DFT results

Compound; Symmetry; Case; Functional; Cubic forces at classical thermal displacements percent of harmonic; Four phonon percent of heat carrying phonons scattering; Tunnelling percent of conductivity
Ca₃Se₂S; P3̄m1; at 300 K; r²SCAN+rVV10; 18; 9; 1
Mg₂GaVO₆; R3; at 600 K; r2SCAN meta-GGA; 22; 31; 39
LaBiO₃; R3c; at 300 K; r2SCAN meta-GGA; 17; 10; 15
FeB2O4; P-1; at 600 K; r²SCAN+U; 16; 12; 13
LaAlTeO₆; P3̄1c; at 300 K; r2SCAN meta-GGA; 12; 4; 5
Li2ZnSiO4; P21/c; at 600 K; r2SCAN meta-GGA; 22; 10; 14
gallium niobate; Pnc2; at 600 K; r2SCAN meta-GGA; 19; 11; 32
calcium tungsten oxide; I4₁/a; at 600 K; r2SCAN meta-GGA; 20; 11; 29
PtBe₅; F4̄3m; at 300 K; r2SCAN meta-GGA; 13; 6; 2
Lu₂CdSe₄; Fd3̄m; at 600 K; r²SCAN+rVV10; 29; 22; 11
SrCu₂(TeO₃)₂Cl₂; P2₁; at 300 K; r2SCAN meta-GGA; 18; 9; 18
V2SiO4; Pnma; at 600 K; r²SCAN+U; 21; 8; 6